First-principles data

With HSE06, we obtain for bismuth molybdenum oxide (Bi14MoO24) (P1, #1) a theoretical Eg of 3.99 eV. In the lab, Cu2CdSnSe4 (I-42m) shows a band gap of 0.9 eV (stannite, 298 K). Calculations on stannite Cu2CdSnSe4 (I-42m) with HSE06 yield a theoretical Eg of 0.61 eV. Calculations on CaTa2N4 (Cmcm) with r2SCAN yield a theoretical Eg of 0.64 eV. Calculations on cesium rubidium selenide (CsRbSe) (P4/nmm, #129) with HSE06 yield a theoretical Eg of 2.78 eV. Calculations on orthorhombic calcium zirconate (Pnma, #62) with r²SCAN0 yield a theoretical Eg of 6.85 eV. Calculations on calcium scandium selenide (CaSc2Se4) (P2/m, #10) with HSEsol yield a theoretical Eg of 1.43 eV. Experimentally, CdSiP2 (I-42d) has a band gap of 2.1 eV (chalcopyrite, 77 K, pseudodirect). With HSE06, we obtain for cadmium silicon phosphide chalcopyrite a theoretical Eg of 1.98 eV. Calculations on NaCaTiTaO6 (Pc) with HSE06 yield a theoretical Eg of 4.09 eV. Calculations on cesium praseodymium chromium oxide (Cs24Pr7CrO24) (Cm, #8) with PBEsol (remark: 4f levels left out) yield a theoretical Eg of 0.27 eV. With r2SCAN, we obtain for strontium gallium nitride (Sr6Ga5N) (R-3c, #167) a theoretical Eg of 0.00 eV. With DD-RSH-CAM with spin-orbit coupling, we obtain for hafnium tin oxide (HfSnO4) (P2/c, #13) a theoretical Eg of 6.43 eV. Calculations on tungsten molybdenum fluoride (WMo7F48) (Im-3m, #229) with HSE06+D3 yield a theoretical Eg of 6.28 eV. With r2SCAN, we obtain for LiAlCl4 (P-42c) a theoretical Eg of 6.27 eV. With HSE06, we obtain for S3SeZn4 (R3m, #160) a theoretical Eg of 2.64 eV. With HSE06, we obtain for strontium zirconium oxide (SrZr2O5) (Pnma, #62) a theoretical Eg of 5.73 eV. Calculations on Cd4STe3 (Pmm2, #25) with G0W0 with spin-orbit coupling yield a theoretical Eg of 1.38 eV. With HSE06, we obtain for double perovskite barium lutetium tantalate a theoretical Eg of 5.07 eV. With HSE06+D3, we obtain for Cu2HgS3SeSn (Cm, #8) a theoretical Eg of 0.78 eV. With HSE06, we obtain for CuMg2InSe4 (Cm) a theoretical Eg of 1.00 eV. With GW (G0W0@r²SCAN), we obtain for GeLaS3 (P2_1/c, #14) (start: r²SCAN) a theoretical Eg of 3.53 eV. Calculations on KNH2 (potassium amide) (P2_1/m, #11) with HSE06 yield a theoretical Eg of 3.68 eV. Calculations on lead tin oxide (PbSnO4) (P2/c, #13) with HSE06 yield a theoretical Eg of 1.38 eV. With HSE06, we obtain for silver zirconium fluoride (Ag3Zr2F14) (P-1, #2) a theoretical Eg of 2.90 eV. With HSE06, we obtain for AlHS (Pnnm, #58) a theoretical Eg of 4.42 eV.